First-principles data

C$_{15}$H$_{10}$BrClO$_3$S (P-1); r2SCAN+rVV10; electron band mass: 7.80 m_0
Rb$_4$AcNp$_3$O$_{12}$ (Im-3m); r2SCAN meta-GGA; electron effective mass m$_n$* (density of states): 7.5 m_0; effective DOS N$_c$ (T = 300 K): 5.1e+20 cm⁻³; energy of the next same-spin conduction band above the lowest conduction band: 0.00 eV; DOS effective mass m*$_{DOS}$ (holes): 14 m_0; N$_V$ (300 K): 1.3e+21 cm⁻³; valence-band separation E$_{v1}$ − E$_{v2}$ within the VBM spin channel: 0.39 eV
CaPd$_{12}$Bi$_3$ (P4/mmm); r2SCAN meta-GGA; formation energy: -0.31 eV atom⁻¹
Y$_4$AsPS$_2$ (P2/m); r2SCAN meta-GGA; ε′(633 nm): 1.9; imaginary relative permittivity (2nk) at 633 nm: 0.76
filled skutterudite BaPt$_4$Ge$_{12}$; r2SCAN meta-GGA; Ba 5d partial density of states at the Fermi level per eV per Ba atom: 0.33; Pt 5d partial density of states at the Fermi level per eV per Pt atom: 0.17; Ge 4s partial density of states at the Fermi level per eV per Ge atom: 0.037; Ge 4p partial density of states at the Fermi level per eV per Ge atom: 0.57
CaNiPu2N4 (Cmcm); r2SCAN meta-GGA; nearest-neighbour Ni–N distance: 1.90 Å; nearest-neighbour Pu–N distance: 2.25 Å; nearest-neighbour Ca–N distance: 2.52 Å
CaSbSe2F (P4/nmm); HSE06 hybrid DFT; calculated E$_g$: 0.00 eV
Ta$_4$VRu$_5$ (P4/mmm); r2SCAN meta-GGA (remark: metallic, and in good metals electrons carry most of the heat); ratio of bulk modulus to shear modulus: 3.32; longitudinal speed of sound: 5.13 km/s; transverse speed of sound: 2.38 km/s; mean sound speed: 2.68 km/s; Debye temperature (Θ$_D$): 322 K; lower limit of lattice thermal conductivity: 0.89 W/(m·K)
PdAgZn$_6$ (P-6m2); r2SCAN meta-GGA; ρ × λ (worst axis): 9.31 ×10⁻¹⁶ Ω m²
Ta$_2$CoRh (P4/mmm); r2SCAN meta-GGA; plasma frequency ω$_p$: 5.12 eV; root-mean-square Fermi velocity: 5.01 ×10⁵ m/s; ρ$_{0λ}$ product: 10.3 ×10⁻¹⁶ Ω m²; smallest intraband plasma frequency: 3.64 eV; max. plasma freq.: 5.72 eV; figure of merit ρλ along the optimal transport axis: 8.42 ×10⁻¹⁶ Ω m²
Bi2Te3-type In$_2$Te$_3$; r2SCAN+rVV10; L* value: 72; CIELAB a*: -2; b* (CIELAB color): -7; chroma C*: 7
Au$_5$ZnGa (Cmcm); r2SCAN meta-GGA; V/N: 17.3 Å3/atom